MnTa2F12 [R-3, no. 148] was studied in r2SCAN+U+rVV10, where its bulk modulus equals 21 GPa.
Within r2SCAN+U, Li2CoO3 [C2/m] is found to have a bulk modulus of 131 GPa.
ScPtGa2 [Cmcm] was studied in r²SCAN, where its bulk modulus equals 130 GPa.
Ta2MoO8 [Cmcm] was studied in r2SCAN+rVV10, where its bulk modulus equals 160 GPa.
Within r2SCAN+rVV10, La5Os2Si2Sb2O3Br [P4/nmm, no. 129] is found to have a bulk modulus of 79 GPa.
Within r2SCAN+rVV10, PdAs2 [Pnnm, no. 58] is found to have a bulk modulus of 124 GPa.
Na2Mg5Al18O32F2 [R3m] was studied in r²SCAN, where its bulk modulus equals 139 GPa.
Mg4Rh4Pt3Ge6 [Pm-3n, no. 223] was studied in r²SCAN, where its bulk modulus equals 151 GPa.
Within r2SCAN+rVV10, Si2O3S [C2/m, no. 12] is found to have a bulk modulus of 18 GPa.
NbTeSeI2 [C2/m] was studied in r2SCAN+D4, where its bulk modulus equals 20 GPa.
La5Co12Al54 [P6/mmm, no. 191] was studied in r²SCAN, where its bulk modulus equals 98 GPa.
Li2Ga2W3TeO16 [P2] was studied in r²SCAN, where its bulk modulus equals 143 GPa.
Within r²SCAN, Ba2MgNb4O9 [P4/mmm, no. 123] is found to have a bulk modulus of 132 GPa.
Within r²SCAN, ScPdSi [Pnma, no. 62] is found to have a bulk modulus of 135 GPa.
Cd2PCl [I-42d, no. 122] was studied in r²SCAN, where its bulk modulus equals 38 GPa.
Within r2SCAN+U+rVV10, Hg2Co12Si16O41Cl8 [Cm, no. 8] is found to have a bulk modulus of 48 GPa.